Computed values

| compound | space group | system | theory | remark | result |
|---|---|---|---|---|---|
| Ag at the Σ17 (410)[001] symmetric tilt grain boundary in fcc Cu | - | solute coverage 1.26 atoms/nm² | DFT-PBEsol | the same calculation in r2SCAN missed its lab check | most negative segregation energy among the sites, from the most stable site in bulk Cu (negative = attractive) -0.84 eV |
| the aqueous conversion of [Hf(C6H6O7)(H2O)5]²⁺ (dodecahedral, singlet, ligand bound by 1 alcohol OH and 2 carboxyl O, protonated at carboxyl O and coordinated alcohol O) to [Hf(C6H6O7)(H2O)6]²⁺ (dodecahedral, singlet, ligand bound by 1 alcohol O and 1 carboxyl O, protonated at carboxyl O ×2) | - | balanced by liquid water; ligand, in any protonation state: citrate | PBE0-D3(BJ)/SMD//B3LYP-D4 with no outer waters | not checked against measurements | standard-state Gibbs free energy change (25 °C) 26.8 kJ mol⁻¹ |
| formation of the WSCl2⁺/Cl⁻ ion pair in electron collisions with free WSCl3 molecules | - | - | CCSD(T)//ωB97X-D3(BJ) | not checked against measurements; some of this molecule's thresholds have a large triples correction | 0 K thermochemical limit for the reaction 8.49 eV |
| Si(110) surface with H termination | - | reaction Si2H6(g) + H* → SiH3* + SiH4(g) (exchange with a surface group; the molecule's Si atom gives one of its own H atoms to the leaving group, and takes the surface's) at a surface Si atom, 1.25 nm² surface cell | rev-vdW-DF2//r2SCAN+rVV10 | not checked against measurements | forward reaction barrier from the adsorbed state 1.71 eV; relative energy of the transition state (zero = separated reactants) 1.47 eV; reverse activation energy from the adsorbed products 1.85 eV; E_a,overall incl. desorption (largest energy increase from any state to a later one) 1.71 eV |
| NF3/monoclinic HfO2(-111) adsorption system, bare surface | - | molecular adsorbate, areal density 0.76 nm⁻² | r2SCAN+rVV10 | at best metastable, as a reacted form is lower in r2SCAN+rVV10 | d_min(N_ads-Hf_surf) 2.58 Å; largest F-N bond length change upon adsorption -0.022 Å |
| gaseous Ir(SiH3)(CO)3⁺ | - | doublet, cation of: tricarbonyl(silyl)iridium | ωB97X-D3(BJ) | - | Hirshfeld charge of the iridium atom 0.22 e; summed Hirshfeld charge of the atoms in the silyl ligand 0.20 e; Hirshfeld charge per carbonyl ligand 0.19 e; unpaired spin population on iridium from Hirshfeld analysis 0.65; spin population on the SiH3 fragment from Hirshfeld analysis 0.08; sum of the C and O Hirshfeld spin populations in each carbonyl ligand 0.10 |
| gallium mononitride (GaN) | - | substitutional magnesium impurity at the gallium site neighboring a missing gallium atom (MgGa–VGa), in the lowest-energy configuration along its migration path | DFT (r2SCAN) | the pair may not be bound; a rival form or path lies close; an unsure charge correction; not checked against measurements | ΔV_rel (q = -4, E_F = E_V) 8.6 Å3; relaxation volume ΔV_rel of the -4 charge state, Fermi energy at the conduction band edge -14.3 Å3 |
| single-layer In2S3 with an α-In2Se3-type structure | - | -2% in-plane biaxial strain, coherent polarization reversal, lattice parameters held fixed | r2SCAN+rVV10 | not checked against measurements; rough | barrier out of a deeper well on the path 97 meV per 5-atom cell |
| moly disilicide (MoSi2) | I4/mmm | vacancy-assisted ruthenium migration, Mo-site species + V_Mo pair, chemical-potential range cut off by elemental precipitation or spontaneous vacancies, stability against other compounds not imposed | optB86b-vdW on r2SCAN geometries | the same calculation in r2SCAN missed its lab check; may not be converged with the cell's size; an upper bound; diffusion in real samples may be far faster | E_a for diffusion, equilibrium c_v, Mo-rich 9.32 eV; E_a for diffusion, equilibrium c_v, Si-rich 7.94 eV |
| AlMe2Cl adsorbed on hydroxylated wurtzite ZnO(10-10), with 3.0 terminal OH, 3.0 bridging OH and 3.0 H2O per nm² | - | molecular adsorbate, areal density 0.75 nm⁻² | r2SCAN+rVV10 | a bond of the surface opens | net charge of the adsorbed species by Bader partitioning 0.03 e; E_vac(after adsorption) − E_vac(before adsorption) 0.68 eV |
| CH3* → CH2* + H* on Al/Ni-terminated NiAl(110) | - | - | optB88-vdW//rev-vdW-DF2 | not checked against measurements | Δ_rE for separately adsorbed species 0.43 eV |
| A15 Mo3Si | Pm-3n | averaged over orientations, single crystal with fully diffuse surfaces | PBEsol + a Boltzmann size-effect model | not checked against measurements; its bulk resistivity comes from a calculation that missed its lab check | resistivity of a 5 nm wide square wire at 295 K 30.9 μΩ-cm; resistivity of a 10 nm wide square wire at 295 K 21.4 μΩ-cm; resistivity of a 20 nm wide square wire at 295 K 16.7 μΩ-cm; resistivity of a 50 nm wide square wire at 295 K 14.1 μΩ-cm |
| amorphous indium zinc oxide with an atomic In:Zn ratio of 1:1 | - | In atom (bonded to 6 O at 2.02 to 2.41 Å), non-defective cell, melt-quench realization 4 | DFT (r2SCAN) | such values missed their lab check, which had only other elements; a learned potential made the glass | ¹¹⁵In nuclear quadrupole coupling constant (C_Q) -338 MHz; quadrupole asymmetry parameter η 0.62 |
| MoOCl3* dissociation to MoOCl2* + Cl* at the (110) surface of molybdenum | - | - | harmonic transition-state theory on r2SCAN+rVV10//rev-vdW-DF2 | the same calculation in rev-vdW-DF2 missed its lab check on barriers; it probably has a faster way to split | log10 k_f(200 °C) in s⁻¹ 9.9; log10 k_f(300 °C) in s⁻¹ 10.3; log10 k_f(400 °C) in s⁻¹ 10.6; common logarithm of the rate constant of the back reaction in s⁻¹ per site, at 300 °C and unit coverages 7.7; log10 of the fraction of gas-phase collisions with the surface that lead to reaction at 300 °C 0.0 |
| metal-insulator-metal stack of monoclinic (010) ZrO2 with (001) TiN electrodes and an additional oxygen dose of 5.5 × 10¹⁴ atoms/cm² | - | Ti atom (bonded to 2 O at 1.81 to 2.21 Å and 4 N at 2.06 to 2.22 Å; 2.2 Å from the defect's centre; in the electrode's outer plane) at an N vacancy (in the electrode's outer plane) in a stack | PBEsol ΔSCF on r2SCAN geometries | atoms' shifts narrowly missed their lab check; one small model of the interface; includes a wider rearrangement of the stack; atoms move off their sites | ΔE_B(Ti 2p) relative to the same atom in the defect-free system -0.48 eV; initial-state part of the defect-induced Ti 2p BE shift (same atom, with vs. without the defect) -0.46 eV; final-state contribution to the Ti 2p core-level shift relative to the same atom without the defect -0.02 eV |
| amorphous TiO2 surface with an OH density of 4.1 nm⁻² | - | MoCl5 adsorbed on a full inhibitor layer of acetic acid (bound by AcOH + OH* → C2H3O2* + H2O; 4.1 per nm²), less one molecule per cell,, lateral cell area 1.46 nm², under 10 Pa of gas | transition-state theory on optB88-vdW//r2SCAN+rVV10 | not checked against measurements; one patch of a glass that a learned potential made; with estimated vibrations | log10 θ_mol,eq (fractional, non-reactive) at 400 °C -5.8 |
| first intermediate in the aqueous cleavage of the B-O bond of B(OH)2-OSi(OH)3 (a cluster model of borosilicate glass) by HF with HCl | - | 3 further explicit waters, etchant at 1 mol/L, its parts already together, associative path; at this point: adduct | ωB97M-V/SMD//B3LYP-D4 | - | Wiberg bond order between the central B and the leaving O 0.70; intrinsic atomic orbital (IAO) charge on the B center 0.95 e; charge of the departing O atom in the intrinsic atomic orbital basis -0.90 e; Wiberg bond index (WBI) for the new B-F bond 0.68 |
| the aqueous conversion of [Ni(SO4)(OH)(H2O)4]⁻ (octahedral, triplet, ligand bound by 1 sulfuryl O) to [Ni(SO4)(OH)(H2O)3]⁻ (octahedral, triplet, ligand bound by 2 sulfuryl O) | - | balanced by liquid water; ligand, in any protonation state: sulfate | ωB97M-V/SMD//B3LYP-D4 with no outer waters | not checked against measurements | standard-state Gibbs free energy change (25 °C) 1.5 kJ mol⁻¹ |
| hydroxylated α-cristobalite SiO2(101) (single silanols, 4.9 OH/nm²) | - | band of the Si-O stretch of OH bonded to Si (mixed with the bend of OH bonded to Si; motion of the slab's own bonds; 4 modes per cell) at the reacting site before the step O-H* + RuCp2 → O-Ru(C5H5)* + CpH, cell area 1.6 nm² | r2SCAN+rVV10 | not checked against measurements | out-of-plane IR intensity per cell 370 km/mol |
| P42/nmc tetragonal ZrO2, Yb on 12.5% of cation sites, compensating O vacancies on 3.12% of O sites | - | 0 GPa, Zr28Yb4O62 quasirandom supercell, single configuration | DFT (r2SCAN) | not checked against measurements | minimum pseudocubic lattice parameter 5.123 Å; second-longest pseudocubic lattice parameter 5.127 Å; largest pseudocubic lattice parameter 5.175 Å |
| the gas-phase abstraction Ir(EtCp)(chd) + OH → Ir(cyclo[C(CHCH3)CHCHCHCH])(chd) + H2O | - | chd: 1,3-cyclohexadiene | ωB97X-D3(BJ) | - | C–H bond distance (reacting bond, first reactant) 1.10 Å; C–H Mayer bond order in the first reactant (reacting bond) 0.94; Hirshfeld charge of Ir in the first reactant 0.15 e; Hirshfeld charge of the reaction-site C atom in the first reactant -0.07 e |
| second intermediate in the aqueous cleavage of the Ge-H bond of GeH(GeH3)(OH)-H (a cluster model of germanium) by OH⁻ | - | 3 further explicit waters, etchant at 1 mol/L, associative path; at this point: with the bond broken and a new group on the center | ωB97M-V/SMD//B3LYP-D4 | - | intrinsic atomic orbital (IAO) charge on the Ge center 1.03 e; charge of the departing H atom in the intrinsic atomic orbital basis -0.56 e |
| aqueous conversion of [Bi(HO2)(OH)(H2O)3]⁺ (roughly square pyramidal, singlet, ligand bound by 1 O, protonated at O) to [Bi(HO2)(OH)(H2O)4]⁺ (octahedral, singlet, ligand bound by 1 O, protonated at O) | - | balanced by liquid water; ligand, in any protonation state: peroxide | ωB97M-V/SMD//B3LYP-D4 with no outer waters | not checked against measurements | standard-state Gibbs free energy change (25 °C) 15.7 kJ mol⁻¹ |
| amorphous Si2N2O with 1.7 NH2, 3.4 OH and 3.4 NH per nm² | - | band of the symmetric Si-N stretch of NH bonded to two Si (one mode per cell), 1.2 nm² cell | DFT-PBEsol | not checked against measurements; one small patch, and a learned potential made the glass; less sure, as it couples to atoms that were held; rough, from few k-points | infrared intensity per cell, sum of the two in-plane polarizations 4.6 km/mol |
| amorphous HfO2 with one added Rh atom | - | net charge +2, Fermi energy at midgap, cell average over ground-state sites | HSE06 on r2SCAN geometries | not checked against measurements; a learned potential made the glass; the glass settled further in some cells | insertion energy relative to an isolated Rh atom -2.43 eV |
| amorphous mixed oxide of indium, gallium and zinc in the atomic proportions 4:2:3 | - | O atom (bonded to 2 In, 1 Ga and 1 Zn at 1.97 to 2.23 Å), non-defective cell, melt-quench realization 2 | DFT (r2SCAN) | such values missed their lab check; a learned potential made the glass | ¹⁷O C_Q -3.35 MHz; quadrupole asymmetry parameter η 0.89 |
| amorphous InGaZnO4 of low density (4.75 g/cm³) | - | O atom (bonded to 2 In and 1 Ga; 3.15 Å from the defect) at interstitial H (charge -1; as H on metal; nearest metals In at 1.7 Å, Zn at 2.8 Å, Ga at 3.6 Å and Ga at 3.8 Å) | DFT (r2SCAN) | such values missed their lab check; a learned potential made the glass; usually not the lowest form at this charge | ¹⁷O C_Q 5.40 MHz; quadrupole asymmetry parameter η 0.41 |
| amorphous gallium zinc oxide with an atomic Ga:Zn ratio of 1:5 | - | 16 non-hydroxyl O atoms (those within 4 Å of the defect) at an O vacancy holding two H (charge +2; as one H on metal and a hydroxyl; the missing O was bonded to 2 Ga and 1 Zn; nearest metals Ga at 1.4 Å, Zn at 1.9 Å, Ga at 2.3 Å, Zn at 3.6 Å and Zn at 3.6 Å) | DFT (r2SCAN) | not checked against measurements; a learned potential made the glass; includes a lasting rearrangement of the glass; without the cell's charged background, about 0.2 eV higher per unit of positive charge | mean initial-state O 1s core-level shift (CLS) in binding energy vs. the same atoms without the defect -0.02 eV |
| gas-phase dissociation InMe2(CH2tBu) → InMe2 + CH2tBu | - | - | r2SCAN-D4//ωB97X-D3(BJ) | not checked against measurements | BDE at 0 K 2.31 eV |
| the aqueous cleavage of the Si-O bond of Si(OH)3-OB(OH)2 (a cluster model of borosilicate glass) by water | - | 3 further explicit waters, in pure water, associative path | r2SCAN-D4/SMD//B3LYP-D4 | this method missed its lab check | Gibbs energy change ΔG for forming the prereaction complex from the separated reactants at 25 °C 4.1 kJ mol⁻¹; ΔG for forming the first intermediate, an adduct, from the separate reactants at 25 °C 43.3 kJ mol⁻¹; G_rel of the 2nd TS (2 H transfers, T = 25 °C, zero at isolated reactants) 60.7 kJ mol⁻¹; ΔG(separated reactants → adduct Int2) at 25 °C 64.6 kJ mol⁻¹; Gibbs free energy change from the separated reactants to the product complex at 25 °C 5.4 kJ mol⁻¹ |
| BH2* dissociation to BH* + H* at the (0001) surface of ruthenium | - | - | r2SCAN+rVV10//rev-vdW-DF2 | not checked against measurements | Δ_rE for separately adsorbed species -0.01 eV |
| layered hexagonal (held flat) Ga0.75Sc0.25N with compensating vacancies on 4.17% of the cation sites and compensating vacancies on 4.17% of the N sites | - | 0 GPa, Ga34Sc12N46 quasirandom supercell, single configuration | DFT-PBEsol | the same calculation in HSE06 missed its lab check | computed E_gap (counting any defect levels) 0.66 eV |